Compound & Symmetry & Case & Method & Remark & E$_{form}$ [eV] \\
\hline
tetragonal tin ditelluride (SnTe$_{2}$) & I4$_{1}$/amd & neutral Cu at an interstitial site (Cu$_{\mathrm{i}}$), supercell of 24 atoms, under tin-rich conditions & rev-vdW-DF2 & doubtful: it includes the strain energy of another functional's geometry & -0.39 \\